{"compound": "Tl3SbBr6", "space_group": "P42/m", "method": "r²SCAN+rVV10", "mn* parallel to the (001) plane [m0]": 0.71, "effective mass of electrons along the crystallographic c axis [m0]": 0.46}